{"formula": "gaseous TiMeCl", "case": "name: chloro(methyl)titanium", "xc": "binary-encounter-Bethe (BEB) theory on G0W0 levels//ωB97X-D3(BJ)", "remark": "not checked against measurements", "total electron-impact ionization cross section at 8 eV [Å²]": 0.0247, "total electron-impact ionization cross section at 10 eV [Å²]": 0.281, "total electron-impact ionization cross section at 12 eV [Å²]": 0.916, "total electron-impact ionization cross section at 15 eV [Å²]": 2.67, "total electron-impact ionization cross section at 20 eV [Å²]": 5.40, "total electron-impact ionization cross section at 30 eV [Å²]": 8.77}
{"formula": "gaseous LaHCl2", "case": "name: dichlorohydridolanthanum", "xc": "binary-encounter-Bethe (BEB) theory on G0W0 levels//ωB97X-D3(BJ)", "remark": "not checked against measurements", "peak total electron-impact ionization cross section [Å²]": 13.6, "electron energy at the peak of the ionization cross section [eV]": 64}
{"formula": "the reaction SiH3Cl* → SiH3* + Cl* on Ni/Si-terminated NiSi(111) precovered with 8.6 CO per nm²", "case": "1.16 nm² cell", "xc": "harmonic transition-state theory on RPBE//rev-vdW-DF2", "remark": "the surface itself rearranges; the barrier may be too high, as the path starts above the reactants' lowest state; the layer rearranges into a higher form than its reference, and a lower one may exist; the reactant is unbound in this method, so this means little", "log10 of the forward rate constant in s⁻¹ (200 °C)": -13.3, "log10 of the forward rate constant in s⁻¹ (300 °C)": -9.0, "log10 of the forward rate constant in s⁻¹ (400 °C)": -6.0}
{"formula": "BiSbTe3", "sg": "P2/m", "case": "Rh dopant on a Bi site (Rh_Bi), an ordered alloy, with the pure elements as reservoirs", "xc": "HSE06", "remark": "an unsure finite-size correction; a hybrid suits this metal reservoir poorly; not checked against measurements", "formation energy with Fermi level in mid gap [eV]": -0.35, "most stable charge with Fermi level in mid gap [e]": 0.00, "formation energy with Fermi level at valence band top (charge 0) [eV]": -0.35}
{"formula": "amorphous multicomponent oxide with In, Ga and Zn cations in a mole ratio of 1:4:1", "case": "Ga atom (bonded to 4 O; 2.93 Å from the defect) at an O vacancy holding two H (charge +2; as one H on metal and a hydroxyl; the missing O was bonded to 2 Ga and 1 Zn; nearest metals Ga at 1.9 Å, Ga at 2.2 Å, Zn at 2.6 Å, Ga at 3.0 Å and Ga at 3.6 Å)", "xc": "r²SCAN", "remark": "such values missed their lab check; a learned potential made the glass", "quadrupole coupling C_Q of ⁷¹Ga [MHz]": 20.7, "field-gradient asymmetry η": 0.71}
{"formula": "wurtzite BeO", "case": "Ta at an interstitial site (Ta_i), in the growth that favours it most, with chemical potentials relative to the elements of 0 eV for Ta", "xc": "r2SCAN with HSE06 band edges", "remark": "a lower state may be missing; not converged with the cell's size; not checked against measurements", "formation energy with Fermi level at valence band top (charge -2) [eV]": 30.72}
{"formula": "rutile (TiO2)", "case": "Cr dopant on a Ti site (Cr_Ti), net spin 1 μB at charge +1 and 2 μB at charge 0", "xc": "HSE06 + one-dimensional multiphonon theory", "remark": "depends on the cell's size; the host also self-traps holes; other routes probably dominate; such values missed their lab check badly, and real capture can be far faster", "direct multiphonon capture cross-section at 300 K (hole capture at charge 0) [cm²]": 1.6e-17, "direct multiphonon capture cross-section at 150 K (hole capture at charge 0) [cm²]": 2.5e-17, "direct multiphonon capture cross-section at 450 K (hole capture at charge 0) [cm²]": 1.2e-17, "direct multiphonon capture coefficient at 300 K (hole capture at charge 0) [cm³/s]": 1.2e-10, "activation energy of the capture cross-section near 300 K (hole capture at charge 0) [eV]": -0.02}
{"formula": "ordered Mg0.5Zn0.5O", "sg": "Pmc21", "case": "Cu dopant on a Mg site (Cu_Mg), an ordered alloy", "xc": "DD-RSH-CAM", "remark": "less sure for a partly filled d or f shell; the host's gap may be too wide; this method missed its lab check", "transition level above valence band (+3/+1) [eV]": 1.07, "transition level below conduction band (+3/+1) [eV]": 4.67, "transition level above valence band (+1/0) [eV]": 1.35, "transition level below conduction band (+1/0) [eV]": 4.38}
{"formula": "gaseous ZnEt(vinyl)", "case": "name: ethyl(vinyl)zinc", "xc": "binary-encounter-Bethe (BEB) theory on G0W0 levels//ωB97X-D3(BJ)", "remark": "not checked against measurements", "electron-impact ionization rate coefficient (Maxwellian electrons, kT = 2 eV) [m³/s]": 4.3e-16, "electron-impact ionization rate coefficient (Maxwellian electrons, kT = 3 eV) [m³/s]": 3.3e-15, "electron-impact ionization rate coefficient (Maxwellian electrons, kT = 5 eV) [m³/s]": 2e-14, "electron-impact ionization rate coefficient (Maxwellian electrons, kT = 10 eV) [m³/s]": 1e-13}
{"formula": "decomposition of adsorbed Co(PF3)3 to adsorbed Co(PF3)2 and adsorbed PF3 on Co/Si-terminated CoSi2(110)", "xc": "rev-vdW-DF2", "remark": "this method puts whole depositions too far uphill", "reaction energy (each species adsorbed separately) [eV]": -0.24}
{"formula": "wurtzite-phase Al0.67Sc0.33N(0001) layer between two tungsten (110) contacts held at the same potential", "case": "8 cation planes thick, ordered alloy with zigzag chains of the rarer cation, bcc W strained to fit the film, abrupt single-domain model, with 2/3 N added for each outermost cation at its top interface, polarized away from the top interface", "xc": "LDA on r2SCAN+rVV10 geometries", "remark": "not checked against measurements; an electrode reconstructed; includes any change in the interface's reconstruction", "energy change from the stoichiometric interface (relative to N2 at 0 K, uncorrected) [eV per N added]": -1.01}
{"formula": "zinc-blende InP", "sg": "F-43m", "case": "interstitial C, charge +2, no free-carrier scattering, 1e20 defects/cm³", "xc": "HSE06 (partly with r2SCAN force constants) + T-matrix and Boltzmann transport", "remark": "the same calculation in r2SCAN missed its lab check on dopants that give free carriers; the defect's scattering is probably a little low; from a small supercell, whose images affect the defect strongly", "lattice thermal conductivity at 200 K [W/(m K)]": 22.4, "lattice thermal conductivity at 400 K [W/(m K)]": 13.7, "lattice thermal conductivity at 600 K [W/(m K)]": 10.1}
{"formula": "ordered Hf0.5Zr0.5O2", "sg": "Pc", "case": "W–H complex (W_Hf–H_i), polar orthorhombic phase, Hf and Zr in alternate (001) planes, charge +1, C1 symmetry, local vibrational mode: the 3rd highest of 3, a bend or wag of H across its bond to O", "xc": "r²SCAN", "remark": "may lie within the host's longitudinal optical band", "harmonic wavenumber [cm-1]": 814, "harmonic wavenumber (¹⁸O in place of ¹⁶O at an O 0.97 Å from the defect's H) [cm-1]": 812}
{"formula": "amorphous Al3O3N", "case": "one Kr atom, at one cell's lowest site, centred 2.11 Å from the nearest atom of the undisturbed glass, closest contact Kr to O 2.55 Å", "xc": "PBE0-D3(BJ) on r2SCAN+rVV10 geometries", "remark": "not checked against measurements; a learned potential made the glass", "solution energy (from the free gas, negative if bound) [eV]": 2.65}
{"formula": "substitutional H on an O site in amorphous indium tantalum oxide (In/Ta = 5/1)", "case": "Fermi level at the conduction band minimum, against ½O2 and ½H2", "xc": "HSE06", "remark": "a learned potential made the glass; not checked against measurements; single trapped electrons weren't searched, and may be lower in hybrids; at some sites another trap is over 1 eV lower", "standard deviation over sites of the formation energy (charge -1) [eV]": 0.64}
{"formula": "GaAs", "case": "As–Te complex (As_Ga–Te_As), charge 0, spin 1/2, about C3v symmetry", "xc": "PBEsol on HSE06 geometries", "net spin on all the As atoms [electrons]": 0.72, "net spin on all the Ga atoms [electrons]": 0.26, "net spin on all the Te atoms [electrons]": 0.02}
{"formula": "protonolysis reaction BBrI2(g) + HI(g) → BI3(g) + HBr(g)", "xc": "ωB97X-D3(BJ)", "reaction entropy at 298 K and 1 bar [J/(mol K)]": -9.7, "zero-point contribution to the reaction enthalpy [kJ/mol]": 1.0}
{"formula": "S-decorated O vacancy near the interface of amorphous HfO2 on amorphous InGa3Zn2O8", "case": "0.7 Å into the amorphous InGa3Zn2O8 from interface 1", "xc": "r²SCAN", "remark": "one site in one model; a metastable level in HSE06; the glass itself may hold the carrier; includes a wider rearrangement of the stack; the same calculation in HSE06 missed its lab check", "transition level above valence band of amorphous InGa3Zn2O8 (+5/+4) [eV]": 1.22}
{"formula": "clean C54-TiSi2(001)", "case": "surface Ti atom (bonded to 8 Si, and to O and C of the adsorbate; level with the adsorbate-free surface's top heavy atom) beside reacted W(CO)6 (split into C6O5W (on Si and Ti) and O (on Si and Ti)), coverage 0.64 per nm²", "xc": "r2SCAN ΔSCF on r2SCAN+rVV10 geometries", "remark": "its lab check passed, but had no case like this; the thin slab distorts; the surface is metastable, as it has a lower form; its calibration, in a metal, may not carry over; other products may be lower", "core-level Ti 2p3/2 binding energy (from the Fermi level, calibrated to one measured line) [eV]": 454.04}
{"formula": "bare Pd(111) surface", "case": "C atom (bonded to 3 C and Ru) of intact adsorbed Ru(EtCp)2, coverage 0.95 per nm²", "xc": "RPBE ΔSCF on r2SCAN+rVV10 geometries", "remark": "not checked against measurements; partly dissociated, with a bond stretched by over 18%", "core-level C 1s binding-energy shift (relative to C bonded to 3 C and Ru in gaseous Ru(EtCp)2, after adding the adsorbate-free surface's work function) [eV]": -0.21}
{"formula": "baddeleyite-type HfO2", "case": "Ti–vacancy complex (Ti_Hf–V_O), on the O site with 3 Hf neighbours at a mean 2.08 Å, net spin 2 μB at charge 0 and 1 μB at charge -1, in a metastable form at charge -1", "xc": "DD-r2SCAN", "remark": "such values missed their lab check", "vertical emission energy if radiative (electron capture at charge 0) [eV]": 0.69, "vertical photoionization energy (electron release from charge -1) [eV]": 2.59}
{"formula": "Ti at the Σ3(112)[1-10] symmetric tilt GB in fcc Ir", "case": "substituting for Ir, 5.52 solute atoms per nm²", "xc": "PBEsol + Landauer transport", "remark": "the same calculation in r2SCAN missed its lab check on pure metals' clean boundaries; the solute hardly binds there; the solute's site lies off the boundary plane; may not be converged", "specific resistance added to the clean boundary's [fΩ m²]": 0.355, "specific resistance [fΩ m²]": 0.917, "mean electron reflection probability [%]": 64.8, "Landauer conductance per area [×10¹⁵ S/m²]": 0.7067}
{"formula": "H-passivated Si(110) slab, one H per top Si atom, with 3.2 HCl per square nanometre adsorbed on it", "case": "removal of one surface atom as SiCl4(g), 1.25 nm² cell", "xc": "rev-vdW-DF2//r2SCAN+rVV10", "remark": "not checked against measurements; a rebuilt layer, which a real surface needn't reach; an upper bound", "removal energy (at the easiest site found, with any ligands taken from the surface) [eV]": 0.38}
{"formula": "gaseous SnCl3", "case": "name: tin trichloride", "xc": "binary-encounter-Bethe (BEB) theory on G0W0 levels//ωB97X-D3(BJ)", "remark": "not checked against measurements", "electron energy at the peak of the ionization cross section [eV]": 64}